Calculated properties

Formula	System	Functional	Remark	C_Q (e²qQ/h) of ¹¹⁵In [MHz]
InGaZnO4 (amorphous, low density, 4.75 g/cm³)	In atom (bonded to 5 O at 2.00 to 2.31 Å), quenched, defect-free, sample ID 7	LAK on r2SCAN geometries	such values missed their lab check, which had only other elements; a learned potential made the glass	280